Calculated properties

With r2SCAN+D3(BJ), we obtain for a (010)-oriented monoclinic Sr₂LuNbO₆ surface [P2₁/c] (film thickness 11.6 Å) an ionization potential of 5.8 eV.
With HSE12, we obtain for a (110)-oriented orthorhombic Fr₂Te₃ surface [Cmc2₁] (film thickness 6.9 Å) an electron affinity of 2.3 eV.
With r²SCAN, we obtain for Cd substituting for Ga (site 3 of 5) in InGa5AlP7 [Imm2] (1 in 10) a lattice constant a of 3.902 Å, a lattice constant b of 3.907 Å, a lattice constant c of 39.21 Å, a mean distance from the doped site to its 4 nearest neighbours of 2.518 Å and a change in volume per atom of 1.501 %.
With optB88-vdW, we obtain for a (110)-oriented tetragonal Co₃Pt₄Cu surface [P4/mmm] (film thickness 5.7 Å) (remark: doubtful: it includes the strain energy of another functional's geometry) a surface energy of 2.4 J/m².
With r2SCAN+rVV10, we obtain for a (010)-oriented orthorhombic Ca₂NiCuSn₄ surface [Amm2] (film thickness 4.4 Å) a density of states within about 0.2 eV of the Fermi level of 0.512 states/eV per atom.
With HSE12s, we obtain for silver-site gold in cubic AgSnBi [F4̄3m] (Au doping level: 25%) (remark: doubtful) a density of states within about 0.4 eV of the Fermi level of 0.359 states/eV per atom.
With PBEsol, we obtain for silicon-site palladium (site 2 of 2) in monoclinic SiSe₂ [P2₁/c] (substituted fraction x = 1/8) a calculated widest gap near the Fermi level of 0.329 eV and a calculated gap between filled and empty levels of 0.000 eV. When undoped SiSe2 (phase not stated) is measured, the band gap is 2.4 eV.
With PBEsol+D3, we obtain for triclinic MgZn₄CdHg₄Se₄Te₆ [P1] (remark: doubtful: it includes the strain energy of another functional's geometry) an energy of mixing from Zn2CdHg2Se2Te3 and MgZn2Hg2Se2Te3 in the P1 structure of -2.851 meV/atom.